{"formula": "Ac2MgGeO6", "sg": "Fm-3m", "xc": "r2SCAN", "maximum eigenvalue of the hole effective-mass tensor [m0]": 1.89, "splitting between the top two valence bands at the VBM [eV]": 0.83, "smallest splitting between the lowest and next conduction bands near the conduction band minimum [eV]": 0.00, "minimum VB1–VB2 splitting over states near the VBM [eV]": 0.00}
{"formula": "SbSeI", "sg": "F-43m", "xc": "r²SCAN+rVV10", "maximum eigenvalue of the hole effective-mass tensor [m0]": 3.687, "splitting between the top two valence bands at the VBM [eV]": 0.13, "limited conduction-band density-of-states mass [m0]": 1.59}
{"formula": "Na2ZnGeO4", "sg": "Pc", "xc": "r2SCAN", "maximum eigenvalue of the hole effective-mass tensor [m0]": 22.05, "splitting between the top two valence bands at the VBM [eV]": 0.20, "smallest splitting between the lowest and next conduction bands near the conduction band minimum [eV]": 3.26, "minimum VB1–VB2 splitting over states near the VBM [eV]": 0.00}
{"formula": "Rb2Sn2O3", "sg": "Pm-3m", "xc": "r²SCAN+rVV10", "maximum eigenvalue of the hole effective-mass tensor [m0]": 0.56, "splitting between the top two valence bands at the VBM [eV]": 0.78, "smallest splitting between the lowest and next conduction bands near the conduction band minimum [eV]": 0.54, "minimum VB1–VB2 splitting over states near the VBM [eV]": 0.70, "abs(E_c↑ − E_c↓) [eV]": 0.00, "absolute VBM offset between spin channels [eV]": 0.00}
{"formula": "Cs2AgPdCl5", "sg": "P4/mmm", "xc": "r2SCAN", "maximum eigenvalue of the hole effective-mass tensor [m0]": 0.725, "splitting between the top two valence bands at the VBM [eV]": 0.60, "heaviest directional mass among electrons and holes [m0]": 0.73, "larger of the electron and hole density-of-states effective masses [m0]": 1.19}
{"formula": "Ca2TiO4", "sg": "I4/mmm", "xc": "a calculation of effective masses (r²SCAN on HSE06's structure, without spin-orbit coupling)", "maximum eigenvalue of the hole effective-mass tensor [m0]": 2.19, "splitting between the top two valence bands at the VBM [eV]": 0.37, "smallest splitting between the lowest and next conduction bands near the conduction band minimum [eV]": 0.78, "minimum VB1–VB2 splitting over states near the VBM [eV]": 0.25}
{"formula": "BaPbSe2", "sg": "R-3m", "xc": "r²SCAN+rVV10", "maximum eigenvalue of the hole effective-mass tensor [m0]": 0.69, "splitting between the top two valence bands at the VBM [eV]": 0.60, "smallest splitting between the lowest and next conduction bands near the conduction band minimum [eV]": 1.15, "minimum VB1–VB2 splitting over states near the VBM [eV]": 0.49, "abs(E_c↑ − E_c↓) [eV]": 0.00, "absolute VBM offset between spin channels [eV]": 0.00}
{"formula": "GaSbO4 (gallium antimonate)", "sg": "Cmmm", "xc": "r2SCAN", "maximum eigenvalue of the hole effective-mass tensor [m0]": 1.88, "splitting between the top two valence bands at the VBM [eV]": 0.68, "minimum same-k energy spacing from the lowest conduction band to the next near the conduction band minimum [eV]": 4.13, "minimum VB1–VB2 splitting over states near the VBM [eV]": 0.60}
{"formula": "LiSnN", "sg": "P63mc", "xc": "r2SCAN", "maximum eigenvalue of the hole effective-mass tensor [m0]": 2.40, "splitting between the top two valence bands at the VBM [eV]": 1.21, "smallest splitting between the lowest and next conduction bands near the conduction band minimum [eV]": 0.73, "minimum VB1–VB2 splitting over states near the VBM [eV]": 0.65}
{"formula": "K2ZnGeO4", "sg": "I-4", "xc": "r2SCAN", "maximum eigenvalue of the hole effective-mass tensor [m0]": 8.28, "splitting between the top two valence bands at the VBM [eV]": 0.35, "smallest splitting between the lowest and next conduction bands near the conduction band minimum [eV]": 3.62, "minimum VB1–VB2 splitting over states near the VBM [eV]": 0.27}
{"formula": "Cd2SbI", "sg": "P-4m2", "xc": "r²SCAN+rVV10", "maximum eigenvalue of the hole effective-mass tensor [m0]": 2.49, "splitting between the top two valence bands at the VBM [eV]": 0.00, "smallest splitting between the lowest and next conduction bands near the conduction band minimum [eV]": 1.41, "minimum VB1–VB2 splitting over states near the VBM [eV]": 0.00, "abs(E_c↑ − E_c↓) [eV]": 0.00, "absolute VBM offset between spin channels [eV]": 0.00}
{"formula": "MgZrN2", "sg": "R-3m", "xc": "r2SCAN", "maximum eigenvalue of the hole effective-mass tensor [m0]": 1.13, "splitting between the top two valence bands at the VBM [eV]": 0.00, "smallest splitting between the lowest and next conduction bands near the conduction band minimum [eV]": 4.20, "minimum VB1–VB2 splitting over states near the VBM [eV]": 0.00}
{"formula": "Mn2ThSe4", "sg": "I422", "xc": "r2SCAN", "maximum eigenvalue of the hole effective-mass tensor [m0]": 1.36, "splitting between the top two valence bands at the VBM [eV]": 0.38, "smallest splitting between the lowest and next conduction bands near the conduction band minimum [eV]": 0.58, "minimum VB1–VB2 splitting over states near the VBM [eV]": 0.32}
{"formula": "P-gold monobromide", "xc": "r2SCAN", "maximum eigenvalue of the hole effective-mass tensor [m0]": 17.94, "splitting between the top two valence bands at the VBM [eV]": 0.00, "smallest splitting between the lowest and next conduction bands near the conduction band minimum [eV]": 0.89, "minimum VB1–VB2 splitting over states near the VBM [eV]": 0.00, "r2SCAN hole effective mass averaged in the layer plane [m0]": 0.45}
{"formula": "ordered Sn0.5Si0.5O2", "sg": "I41/amd", "xc": "r2SCAN", "maximum eigenvalue of the hole effective-mass tensor [m0]": 5.89, "splitting between the top two valence bands at the VBM [eV]": 0.34, "smallest splitting between the lowest and next conduction bands near the conduction band minimum [eV]": 1.94, "minimum VB1–VB2 splitting over states near the VBM [eV]": 0.26}
{"formula": "SiTeSe", "sg": "Cc", "xc": "r²SCAN+rVV10", "maximum eigenvalue of the hole effective-mass tensor [m0]": 3.78, "splitting between the top two valence bands at the VBM [eV]": 0.92, "smallest splitting between the lowest and next conduction bands near the conduction band minimum [eV]": 0.00, "minimum VB1–VB2 splitting over states near the VBM [eV]": 0.63}
{"formula": "Sr2GeP4", "sg": "I-42d", "xc": "r2SCAN", "maximum eigenvalue of the hole effective-mass tensor [m0]": 2.048, "splitting between the top two valence bands at the VBM [eV]": 0.70, "conduction-band complexity factor": 3.8}
{"formula": "Rb2Pd3Se4", "sg": "Fmmm", "xc": "r²SCAN+rVV10", "maximum eigenvalue of the hole effective-mass tensor [m0]": 4.33, "splitting between the top two valence bands at the VBM [eV]": 0.39, "smallest splitting between the lowest and next conduction bands near the conduction band minimum [eV]": 0.50, "minimum VB1–VB2 splitting over states near the VBM [eV]": 0.26, "average effective mass of the heavier carrier [m0]": 1.54}
{"formula": "SrP3", "sg": "C2/m", "xc": "r2SCAN", "maximum eigenvalue of the hole effective-mass tensor [m0]": 10.89, "splitting between the top two valence bands at the VBM [eV]": 0.63, "smallest splitting between the lowest and next conduction bands near the conduction band minimum [eV]": 0.44, "minimum VB1–VB2 splitting over states near the VBM [eV]": 0.56}
{"formula": "Rb2O2 (rubidium peroxide)", "sg": "Immm", "xc": "r2SCAN", "maximum eigenvalue of the hole effective-mass tensor [m0]": 4.06, "splitting between the top two valence bands at the VBM [eV]": 0.53, "smallest splitting between the lowest and next conduction bands near the conduction band minimum [eV]": 1.44, "minimum VB1–VB2 splitting over states near the VBM [eV]": 0.36}
{"formula": "Cu2CdSiSe4", "sg": "I-4", "xc": "r2SCAN", "maximum eigenvalue of the hole effective-mass tensor [m0]": 1.10, "splitting between the top two valence bands at the VBM [eV]": 0.00, "smallest splitting between the lowest and next conduction bands near the conduction band minimum [eV]": 1.23, "minimum VB1–VB2 splitting over states near the VBM [eV]": 0.00, "abs(E_c↑ − E_c↓) [eV]": 0.00, "absolute VBM offset between spin channels [eV]": 0.00}
{"formula": "BPS4", "sg": "I222", "xc": "r²SCAN+rVV10", "maximum eigenvalue of the hole effective-mass tensor [m0]": 4.52, "splitting between the top two valence bands at the VBM [eV]": 1.13, "smallest splitting between the lowest and next conduction bands near the conduction band minimum [eV]": 0.93, "minimum VB1–VB2 splitting over states near the VBM [eV]": 0.78, "limited conduction-band density-of-states mass [m0]": 1.63}
{"formula": "Hg2GeSe2S2", "sg": "C2", "xc": "r2SCAN", "maximum eigenvalue of the hole effective-mass tensor [m0]": 4.95, "hole density-of-states effective mass [m0]": 1.46, "splitting between the top two valence bands at the VBM [eV]": 0.22, "minimum VB1–VB2 splitting over states near the VBM [eV]": 0.14}
{"formula": "GeCl2 (germanium(II) chloride)", "sg": "P41212", "xc": "r2SCAN", "maximum eigenvalue of the hole effective-mass tensor [m0]": 11.25, "splitting between the top two valence bands at the VBM [eV]": 0.00, "smallest splitting between the lowest and next conduction bands near the conduction band minimum [eV]": 0.00, "minimum VB1–VB2 splitting over states near the VBM [eV]": 0.00, "r2SCAN mean effective mass m* of the heavier carrier type [m0]": 0.73, "heavier-to-lighter carrier mean effective mass ratio (r2SCAN)": 1.17}
{"formula": "LaPS", "sg": "P21/m", "xc": "r²SCAN+rVV10", "maximum eigenvalue of the hole effective-mass tensor [m0]": 3.56, "splitting between the top two valence bands at the VBM [eV]": 0.85, "smallest splitting between the lowest and next conduction bands near the conduction band minimum [eV]": 0.95, "minimum VB1–VB2 splitting over states near the VBM [eV]": 0.69, "average effective mass of the heavier carrier [m0]": 2.49}
{"formula": "RaCd2As2", "sg": "I4/mmm", "xc": "r²SCAN+rVV10", "maximum eigenvalue of the hole effective-mass tensor [m0]": 1.18, "splitting between the top two valence bands at the VBM [eV]": 0.43, "smallest splitting between the lowest and next conduction bands near the conduction band minimum [eV]": 0.32, "minimum VB1–VB2 splitting over states near the VBM [eV]": 0.36, "average effective mass of the heavier carrier [m0]": 0.28, "contrast between electron and hole directions": 50.1}
{"formula": "MgTiNi2Bi2", "sg": "I-42d", "xc": "r²SCAN+rVV10", "maximum eigenvalue of the hole effective-mass tensor [m0]": 0.85, "splitting between the top two valence bands at the VBM [eV]": 0.13, "smallest splitting between the lowest and next conduction bands near the conduction band minimum [eV]": 0.00, "minimum VB1–VB2 splitting over states near the VBM [eV]": 0.05, "average effective mass of the heavier carrier [m0]": 1.11, "contrast between electron and hole directions": 6.7}
{"formula": "ordered Hf0.5Zr0.5SeS2", "sg": "Pm", "xc": "r²SCAN+rVV10", "remark": "or more", "maximum eigenvalue of the hole effective-mass tensor [m0]": 50}
{"formula": "HgInAlS4", "sg": "I-4", "xc": "r2SCAN", "maximum eigenvalue of the hole effective-mass tensor [m0]": 2.02, "splitting between the top two valence bands at the VBM [eV]": 0.40, "minimum same-k energy spacing from the lowest conduction band to the next near the conduction band minimum [eV]": 2.28, "minimum VB1–VB2 splitting over states near the VBM [eV]": 0.00, "abs(E_c↑ − E_c↓) [eV]": 0.00, "absolute VBM offset between spin channels [eV]": 0.00}
{"formula": "Ca2Ga2O2Se3", "sg": "P-3m1", "xc": "r²SCAN+rVV10", "remark": "or more", "maximum eigenvalue of the hole effective-mass tensor [m0]": 50}
{"formula": "TlOCN", "sg": "Ima2", "xc": "r2SCAN", "maximum eigenvalue of the hole effective-mass tensor [m0]": 1.34, "splitting between the top two valence bands at the VBM [eV]": 1.26, "smallest splitting between the lowest and next conduction bands near the conduction band minimum [eV]": 0.58, "minimum VB1–VB2 splitting over states near the VBM [eV]": 1.06}
{"formula": "Cd3SnSe5", "sg": "C222", "xc": "r²SCAN+rVV10", "maximum eigenvalue of the hole effective-mass tensor [m0]": 1.09, "splitting between the top two valence bands at the VBM [eV]": 0.02, "smallest splitting between the lowest and next conduction bands near the conduction band minimum [eV]": 0.90, "minimum VB1–VB2 splitting over states near the VBM [eV]": 0.00, "abs(E_c↑ − E_c↓) [eV]": 0.00, "absolute VBM offset between spin channels [eV]": 0.00}